Simulation summary

[r2SCAN+rVV10//rev-vdW-DF2] Ir(CH2CHCHCH2)Cp adsorbed on Ir(211) precovered with 7.7 NH per nm², 1.82 nm² of surface per periodic cell (remark: the same calculation in rev-vdW-DF2 missed its lab check on clean surfaces): formation energy (against Ir(CH2CHCHCH2)Cp(g)) = -2.48 eV, weakening of adsorption relative to the clean surface (positive if weaker) = 2.63 eV
[r2SCAN] interstitial H in amorphous In2O3 (in cells of 150 atoms), 150-atom supercell, sample 6 (remark: a learned potential made the glass; not checked against measurements; the RPA puts such levels lower in energy): position of the (+1/-1) defect level below the bottom of the conduction band (energetically most favourable site for each charge, hydride centres only at -1) = -1.48 eV
[binary-encounter-Bethe (BEB) theory on G0W0 levels//ωB97X-D3(BJ)] gaseous HfCp(NH2)2, name: diamido(cyclopentadienyl)hafnium (remark: not checked against measurements): total electron-impact ionization cross section Q_ion(50 eV) = 23.1 Å², total electron-impact ionization cross section Q_ion(70 eV) = 23.9 Å², total electron-impact ionization cross section Q_ion(100 eV) = 23.0 Å², total electron-impact ionization cross section Q_ion(200 eV) = 18.0 Å², total electron-impact ionization cross section Q_ion(500 eV) = 10.4 Å², total electron-impact ionization cross section Q_ion(1000 eV) = 6.30 Å²
[r2SCAN on HSE06 geometries] α-Al2O3 (space group R-3c), Ir on Al's site, charge +1, spin 1/2, about C3 symmetry, nucleus: Al with 6 O at 1.84 to 1.99 Å, 3.57 Å from the atom with the most spin, mean of 3 alike (remark: the isotropic part lacks core polarization): isotropic hyperfine parameter a for ²⁷Al = 1.80 MHz, ²⁷Al dipolar hyperfine coupling b (A∥ = a_iso + 2b) = 0.74 MHz
[ωB97M-V/SMD//B3LYP-D4] acid hydrolysis of the Ge-Ge bond of Ge(OH)3-GeH3 with H3O⁺ in aqueous solution (germanium cluster model), 3 additional explicit water molecules, 1 M etchant, direct pathway without an adduct, not the lowest path found (remark: this method missed its lab check; probably too high, as the hydronium must stay beside the bond; ωB97M-V's barriers for Ge and SiGe are far above those from measured etch rates): Gibbs free energy barrier at 25 °C (largest rise from the reactants or any preceding minimum) = 208.8 kJ/mol
[HSE06] near-interfacial germanium vacancy in a SiO2/Si0.5Ge0.5 heterostructure ((001) orientation, Si0.5Ge0.5 strained to match Si), 4.9 Å deep on the Si0.5Ge0.5 side of interface 1, site with 2 Ge and 2 Si bonds, EF = E_VBM(Si0.5Ge0.5), μ from Ge (remark: one site in one model; the defect moves or rebonds away from this site; its rebonding leaves an atom further out short of a bond; not converged with the cell's size; not checked against measurements): defect formation energy E_f for q = -2 = 3.78 eV
[PBEsol] tetragonal (P42/nmc) Hf0.5Zr0.5O2 with La on 3.12% of the cation sites and P on 3.12% of the cation sites, stress-free, one quasi-random Hf15Zr15LaPO64 cell (remark: not checked against measurements): minimum pseudocubic lattice parameter = 5.076 Å, intermediate pseudocubic lattice parameter = 5.082 Å, longest pseudocubic lattice parameter = 5.191 Å
[r2SCAN] NbAl3 (space group I4/mmm), D022 structure, uniaxial tension along [001] at a constant hydrostatic pressure of 4 GPa, all other stress components relaxed, stress and strain measured from the hydrostatic state: deformation enthalpy at 1% elongation = 1.4 meV per atom, deformation enthalpy at 2.5% elongation = 8.7 meV per atom, deformation enthalpy at 5% elongation = 33.5 meV per atom, deformation enthalpy at 7.5% elongation = 72.6 meV per atom, deformation enthalpy at 10% elongation = 124.0 meV per atom, deformation enthalpy at 12.5% elongation = 185.6 meV per atom
[RPBE on r2SCAN+rVV10 geometries] ferroelectric Pca2_1 Hf0.5Zr0.5O2(111) film sandwiched between Ru(0001) electrodes under short-circuit conditions, 6 cation planes thick, ordered alloy, hcp Ru strained to fit the film, abrupt single-domain model, polarization counted from cubic fluorite, with Sn in place of all the outermost cations at its top interface, polarized toward the top interface (remark: not checked against measurements): out-of-plane electric field Ez inside the film (negative if antiparallel to P) = 2.1 MV/cm
[DD-RSH-CAM] ordered Mg0.125Zn0.875Se (space group F-43m), Hf dopant on a Mg site, chemically ordered alloy: zero-phonon line (ZPL) for hole capture at q = +1 = 2.13 eV, lattice reorganization energy λ (h⁺ capture, initial q = +1) = 0.30 eV, average phonon energy for hole capture in charge state +1 = 26 meV, HR factor S, lower limit (h⁺ capture, charge state +1) = 11.5, crossing-point barrier for nonradiative multiphonon hole capture by the center in charge state +1 = 2.82 eV, emission maximum assuming radiative hole capture by a center of charge +1 = 1.83 eV
[binary-encounter-Bethe (BEB) theory on G0W0 levels//ωB97X-D3(BJ)] gaseous MoO2(OH)2, name: dihydroxodioxomolybdenum (remark: not checked against measurements): Maxwellian EII rate coefficient at kT_e = 2 eV = 1.1e-16 m³/s, Maxwellian EII rate coefficient at kT_e = 3 eV = 1.3e-15 m³/s, Maxwellian EII rate coefficient at kT_e = 5 eV = 1e-14 m³/s, Maxwellian EII rate coefficient at kT_e = 10 eV = 6.4e-14 m³/s
[r2SCAN+rVV10//rev-vdW-DF2] step CH3CH(CH3)OH* → CH3CH(CH2)OH* + H* on hfac-precovered Ru(0001) (1.3 hfac/nm²), 1.59 nm² cell, hfac: hexafluoroacetylacetonate (remark: the same calculation in rev-vdW-DF2 missed its lab check on clean surfaces' barriers; the clean surface's cell may differ in width): transition-state energy relative to that on the clean surface, both referenced to the gas phase = -0.44 eV